First-principles data

crystal, method, remark, result
Lu3Si5 on ZnO(10-10), r2SCAN with HSE06 band edges, this method failed its lab check, electron barrier 0.02 eV
monolayer BiOBr on Co(10-10), r2SCAN+rVV10 with HSE06 band edges, "this method failed a lab check: a barrier's change between two contacts, against spectra", electron barrier -0.67 eV
TaN(101̄0) (P6̄2m)/AlInN₂(100) [wurtzite (11-20)] contact, r2SCAN+rVV10 with HSE06 band edges, this method failed a lab check: a barrier's change between two metals on one substrate, electron barrier 0.67 eV; hole barrier 1.84 eV
FePt(101)/FeSe₂(010) contact, r2SCAN+rVV10 with HSE06 band edges, this method failed a lab check: a barrier's change between two metals on one substrate, electron barrier 0.94 eV; hole barrier 0.62 eV
ErAu on β-Ga2O3(-201), r2SCAN with HSE06 band edges, this method failed its lab check; 4f levels left out, electron barrier -0.37 eV; hole barrier 4.55 eV
Mg2La on GaN(10-10), r2SCAN with HSE06 band edges, this method failed its lab check, electron barrier 1.07 eV; hole barrier 2.08 eV
Re(0001)/single-layer BiOBr junction, r2SCAN+rVV10 with HSE06 band edges, "this method failed a lab check: a barrier's change between two contacts, against spectra", electron barrier -0.661 eV
Pd(111)/single-layer BiOCl junction, r2SCAN+rVV10 with HSE06 band edges, "this method failed a lab check: a barrier's change between two contacts, against spectra", electron barrier -0.039 eV
monolayer Bi2Se3 on HfN(100), r2SCAN+rVV10 with HSE06 band edges, "the sheet didn't stay whole; this method failed a lab check: a barrier's change between two contacts, against spectra", electron barrier -1.007 eV
InAlAs₂(001)/K interface, r2SCAN with HSE06 band edges, this method failed a lab check: a barrier's change between two contacts on one III–V crystal; this method failed a lab check: a barrier's change between two nitrides or other such compounds on Si or Ge, electron barrier 0.76 eV; hole barrier 0.60 eV
NiSi₂(110)/single-layer BiOBr junction, r2SCAN+rVV10 with HSE06 band edges, "this method failed a lab check: a barrier's change between two contacts, against spectra", electron barrier -0.261 eV
Ni(001) on a LiTaO₃(112̄0) substrate, r2SCAN+rVV10 with HSE06 band edges, -, electron barrier 1.63 eV
InAlAs₂(110)/Pt interface, r2SCAN with HSE06 band edges, this method failed a lab check: a barrier's change between two contacts on one III–V crystal; this method failed a lab check: a barrier's change between two nitrides or other such compounds on Si or Ge, electron barrier 0.54 eV
I41md NbAs(001) on I41/a AgTcO4(001), r2SCAN+rVV10 with HSE06 band edges, this method failed a lab check: a barrier's change between two metals on one substrate, electron barrier 0.11 eV
Pnma NiSi(011) on Pbca ZnSb(001), r2SCAN+rVV10 with HSE06 band edges, this method failed a lab check: a barrier's change between two metals on one substrate, electron barrier 0.45 eV; hole barrier 0.13 eV
Sc₂C(0001)/Pb₂ZrTiO₆(100) [perovskite (110)] contact, r2SCAN+rVV10 with HSE06 band edges, this method failed a lab check: a barrier's change between two metals on one substrate, electron barrier 0.32 eV; hole barrier 2.79 eV
Pt(111)/PbI₂(0001) [4H polytype] contact, r2SCAN+rVV10 with HSE06 band edges, this method failed a lab check: a barrier's change between two metals on one substrate, electron barrier 0.27 eV
CdZnTe₂(110)/Ca₂In interface, r2SCAN with HSE06 band edges, this method failed its lab check, electron barrier 0.09 eV
Hf₃AlN(001)/Pb₂ZrTiO₆(100) [perovskite (110)] contact, r2SCAN+rVV10 with HSE06 band edges, this method failed a lab check: a barrier's change between two metals on one substrate, electron barrier 0.13 eV
TiTe₂/single-layer BiOCl junction, r2SCAN+rVV10 with HSE06 band edges, "this method failed a lab check: a barrier's change between two contacts, against spectra", electron barrier 0.228 eV
AlAs(001)/Yb₃Ge₅ interface, r2SCAN with HSE06 band edges, this method failed a lab check: a barrier's change between two contacts on one III–V crystal; this method failed a lab check: a barrier's change between two nitrides or other such compounds on Si or Ge, electron barrier 0.48 eV
W₂C(010)/rhombohedral LaAlO₃(0001) contact, r2SCAN+rVV10 with HSE06 band edges, this method failed a lab check: a barrier's change between two metals on one substrate, electron barrier 0.47 eV; hole barrier 4.81 eV
a-NbSmO₄/Ge gate stack, r2SCAN with hybrid band edges, a learned potential made the glass; this method failed its lab check; 4f levels left out, electron barrier 1.748 eV
Ir(110)/single-layer BiOI junction, r2SCAN+rVV10 with HSE06 band edges, "this method failed a lab check: a barrier's change between two contacts, against spectra", electron barrier -0.545 eV